First-principles data

revTPSS predicts that the (100) surface of MgS (P42/mnm) (10.2 Å film) has an E_vac − E_VBM of 6.67 eV.

MACE-MPA-0 (machine-learned potential) gives a neutral missing scandium atom (VSc) (12-fold site) in Ga₅Cu₆Sc₃ (C2/m, #12) (28-atom host supercell, chemical potentials taken from the elemental phases) a formation energy E_f of 2.48 eV.

r²SCAN-L gives AsP₅ (Cm, #8) a hole effective mass (harmonic mean over directions) of 0.492 mₑ.

r2SCAN predicts that a platinum-for-gallium substitution (PtGa) in TlSe-type GaInTe₂ (1 out of 8) has a unit-cell edge length a of 8.388 Å, a unit cell dimension c of 6.925 Å, an average nearest-neighbor distance at the 4-coordinate dopant site of 2.620 Å and a relative change in mean atomic volume of -1.564 %.